DFT results

## ilmenite MgTiO3(0001) surface, 13.9 Å film
BLYP results
ionization energy: 5.76 eV

## monoclinic CdBiO2Cl (P2_1/m, #11), sheet, 1 layer
PBE+D3(BJ) results
ionization energy: 6.90 eV